DFT results

* monoclinic hafnium(IV) oxide, arsenic replacing oxygen (As_O), on O bonded to 3 Hf at 2.08 Å on average, magnetization 1 μB per cell at charge 0 and 0 μB per cell at charge -1: DD-r2SCAN (remark: one charge is never the lowest (negative U)) generalised configuration coordinate offset ΔQ between the 0 and -1 charge states 2.39 amu^½ Å, largest atomic displacement between the 0 and -1 charge states 0.14 Å
* Si₃₂P₄O₇₄ model of phosphosilicate glass with one phosphorus atom per eight silicon atoms, reaction P=O + H2O → P(OH)-OH of one molecule with one P=O bond, for one 1.45 Å P=O bond chosen for a low-energy transition state, attacked P bonded to 4 O, double-bonded O to 1 P: transition-state theory on r2SCAN+rVV10 (remark: not checked against measurements; the glass is a bond-switching model; no tunnelling or back reaction) log10 of the attempt frequency in s⁻¹ at 25 °C, including the zero-point energy factor 14.2, log10 rate coefficient (s⁻¹, molecule already at the bond, 400 °C) 3.7, log10 per-bond rate (s⁻¹, equilibrated with 1 bar of gas, 400 °C) -0.2, log10 of the attempt frequency in s⁻¹ at 400 °C, including the zero-point energy factor 13.2, log10 rate coefficient (s⁻¹, molecule already at the bond, 900 °C) 7.4, log10 per-bond rate (s⁻¹, equilibrated with 1 bar of gas, 900 °C) 2.1
* amorphous SiO₂ surface bearing 4.1 OH groups per nm², reaction O-H* + MoOCl4 → O-MoCl4(OH)*, 1.45 nm² periodic slab model: r2SCAN+rVV10 (remark: one patch of a glass that a learned potential made; the slab has a lower form) H–O separation at the saddle point for the bond that forms 1.20 Å, Mo–O separation at the saddle point for the bond that forms 1.96 Å, dTS(O–H) of the bond cleaved in the reaction 1.19 Å, TS imaginary frequency (lower bound) 272 cm^-1
* InGaZnO₄ quenched into the amorphous state at 3 K ps⁻¹, O atom (bonded to 2 In, 1 Ga and 1 Zn at 1.85 to 2.51 Å), pristine, quenched model 3: LAK on r2SCAN geometries (remark: such values missed their lab check; a learned potential made the glass; the sign means little, as η is near 1) ¹⁷O quadrupole coupling constant (C_Q) -3.61 MHz
* a-In–Ga–Zn–O with cation ratio In:Ga:Zn = 2:2:1, O atom (bonded to 2 In and 2 Ga at 1.87 to 2.30 Å), pristine, quenched model 5: r2SCAN meta-GGA (remark: such values missed their lab check; a learned potential made the glass) ¹⁷O quadrupole coupling constant (C_Q) -1.77 MHz, asymmetry ηQ of the quadrupole coupling tensor 0.75
* an O vacancy with added N near the interface of amorphous Al2O3 on amorphous InGaZnO4, 0.2 Å into the amorphous InGaZnO4 from interface 1: r2SCAN meta-GGA (remark: one site in one model; the glass itself may hold the carrier; includes a wider rearrangement of the stack; the same calculation in HSE06 missed its lab check) E(+4/+2) − EV, with EV of amorphous InGaZnO₄ 0.92 eV, E(+2/0) − EV, with EV of amorphous InGaZnO₄ 1.31 eV, E(+2/-1) − EV, with EV of amorphous InGaZnO₄ 1.33 eV
* monoclinic gallium sesquioxide, iron replacing gallium (Fe_Ga), defect density 1e20 cm⁻³, oct. Ga site, charge state 0, 2S = 5: r2SCAN + T-matrix and Boltzmann transport (remark: this method missed its lab check; leaves out scattering by the defect's spin or reorientation; the change in the bonds probably reaches beyond the atoms calculated) mean phonon scattering rate at 1.5 THz due solely to defect-induced IFC changes 0.049 ns⁻¹, mean phonon scattering rate at 2 THz due solely to defect-induced IFC changes 0.17 ns⁻¹, mean phonon scattering rate at 3 THz due solely to defect-induced IFC changes 1.0 ns⁻¹, mean phonon scattering rate at 4 THz due solely to defect-induced IFC changes 7.6 ns⁻¹, mean phonon scattering rate at 6 THz due solely to defect-induced IFC changes 5.5 ns⁻¹
* hydrogen transfer from adsorbed CHNH to the Si-terminated HfSi(210) surface (b < c < a setting) to form adsorbed HCN: rev-vdW-DF2 (remark: this method missed its lab check) intrinsic activation energy of the surface step, from the adsorbed reactant 1.33 eV
* otherwise H-saturated Si(110) surface, cell's unreacted Si-H bonds (8, held in place) around the step SiH2Cl* → SiH* + HCl(g) (at two bonded surface atoms (Ge-SiH2Cl and Ge-H)), slab model with a cell area of 1.3 nm²: PBEsol Born charges (remark: not checked against measurements; rough, from few k-points) total integrated IR intensity of their stretching bands before the step (out-of-plane polarization) 44 km/mol
* a 4-atom W cluster on hydroxylated α-Al2O3(0001), with 15.3 bridging OH per nm², unreacted with the surface: DFT (PBEsol) (remark: the same calculation in r2SCAN+rVV10 missed its lab check; may include a change of the surface itself; rests on an intact structure that is metastable against reacting with the surface; the flat form isn't level) energy of the heaped or upright form less the flat-lying form -0.77 eV
* bare Ru(0001) surface, reaction Hf(OiPr)4 → C12H27HfO4* + H* (by C-H scission; Hf(OiPr)4 = tetraisopropoxohafnium) at a full inhibitor layer of butanethiol (bound by BuSH → C4H9S* + ½ H2; 5.7 per nm²), surface cell area 1.57 nm², p = 10 Pa: transition-state theory on rev-vdW-DF2//r2SCAN+rVV10 (remark: not checked against measurements; from a constrained structure, not a true saddle; the final products' energy is unknown; the inhibitors move aside, over an unknown barrier; with estimated vibrations) log10 of the net turnover frequency in s⁻¹ at 150 °C, neglecting competing reactions -42.7, log10 of the net turnover frequency in s⁻¹ at 250 °C, neglecting competing reactions -35.5, log10 of the net turnover frequency in s⁻¹ at 350 °C, neglecting competing reactions -30.5
* Ta/N co-substituted tetragonal ZrO₂ of space group P42/nmc, with Ta on 3.12% of cation sites and N on 1.56% of anion sites, zero pressure, one Zr₃₁TaO₆₃N SQS: r2SCAN meta-GGA (remark: not checked against measurements) pseudocubic short-axis length 5.092 Å, bpc (apc ≤ bpc ≤ cpc) 5.092 Å, maximum pseudocubic lattice parameter 5.231 Å
* N dopant at the O site of amorphous Ga-Zn-O with cation ratio Ga:Zn = 1:5, oxygen position formerly bound to one gallium (1.84 Å) and three zinc atoms (1.96, 2.06, 2.15 Å): HISS (remark: a learned potential made the glass; not checked against measurements, and a related check on crystals missed; a single hole may be bound too weakly; one site in one model) charge-state transition level (+/0) under the CBM 2.12 eV, charge-state transition level (0/−) under the CBM 1.73 eV, charge-state transition level (+/0) referenced to the VBM 1.29 eV, charge-state transition level (0/−) referenced to the VBM 1.68 eV
* defect complex of an oxygen vacancy and an added nitrogen atom near the a-SiO₂/a-InGaZnO₄ heterointerface (model 2), distance from interface 1 into the amorphous InGaZnO₄: 1.2 Å: HSE06 hybrid DFT (remark: one site in one model; an unsure charge correction; this method missed its lab check) E(+3/+1) − EV, with EV of amorphous InGaZnO₄ 1.07 eV
* gaseous PHBr2, name: dibromophosphine: PBE0-D3(BJ)//ωB97X-D3(BJ) IP_vert 9.65 eV
* an O vacancy near the interface of SiO2 on Si3N4, 0.4 Å into the amorphous SiO2 from interface 1, at a site bonded to 2 Si, Fermi level at the VBM of amorphous Si3N4, against O2 molecules: HISS (remark: one site in one model; the carrier is trapped on other atoms nearby; not checked against measurements) formation energy of the defect with charge q = -1 9.47 eV, formation energy of the defect with charge q = -2 13.97 eV
* the reaction CH3CCH2* → CH3CCH* + H* on W(110): rev-vdW-DF2 (remark: this method missed its lab check; the saddle is mainly another motion than the bond's breaking) intrinsic activation energy of the surface step, from the adsorbed reactant 0.06 eV
* dissociation of adsorbed CH₃CHCH₂ into adsorbed CH₂CHCH₂ and an adsorbed H atom on Si-terminated MnP-type RhSi(011) (axes b < a < c): r2SCAN+rVV10//rev-vdW-DF2 (remark: the same calculation in rev-vdW-DF2 missed its lab check) intrinsic activation energy of the surface step, from the adsorbed reactant 0.63 eV, ETS − E(gas-phase reactant) -0.46 eV
* a-In–Ga–Zn–O with cation ratio In:Ga:Zn = 1:2:1, O atom (bonded to 1 Ga and 3 Zn; 3.49 Å from the defect) at interstitial H (charge -1; as a hydroxyl; nearest metals Ga at 2.5 Å, Ga at 2.6 Å, Ga at 2.6 Å, Ga at 2.6 Å and In at 2.6 Å): HSE06 on r2SCAN geometries (remark: such values missed their lab check; a learned potential made the glass; metals trap two of the electrons, and in HSE06 such forms are almost never as stable as charge +1) ¹⁷O quadrupole coupling constant (C_Q) 2.17 MHz
* one Sn atom on free-standing monolayer 1H-WS2 with a vacancy of one W and three of its S neighbours (cut from the upper face), where it lands from below: r2SCAN+rVV10 (remark: this method missed its lab check) out-of-plane position relative to the sheet center plane -2.72 Å
* amorphous In-Ga-O with In:Ga = 1:1, O atom (bonded to 1 In and 2 Ga at 1.88 to 2.27 Å), pristine, quenched model 3: HSE06 on r2SCAN geometries (remark: such values missed their lab check; a learned potential made the glass) ¹⁷O quadrupole coupling constant (C_Q) 4.98 MHz
* Pca2_1 Hf₀.₅Zr₀.₅O₂ (101) slab in vacuum (8 cation layers), [001] polar axis, Hf and Zr on alternating atomic planes, coverage per 37 Å² of 1 OH⁻ (positive face) and 1 H⁺ (negative face): HSE06 on r2SCAN+rVV10 geometries (remark: not checked against measurements; sensitive to the arrangement of H; the k-mesh can miss a band edge) ionisation energy EI on the P+ side 6.95 eV, ionisation energy at the polarisation's negative face 6.72 eV, electron affinity E_vac − EC on the side with positive bound polarization charge 1.61 eV, Eea (negatively polarised face) 1.38 eV, theoretical E_gap (counting any surface states) 5.3 eV
* BaPd5 in P6/mmm, r2SCAN structure: DFT (PBEsol) average Fermi velocity 3.86 ×10⁵ m/s
* O–Ca pair (neutral atoms, isolated), lowest-energy state found, with respect to the isolated atoms: scalar-relativistic MP2 (remark: not checked against measurements) interaction energy at a separation of 1.5 Å -2.603 eV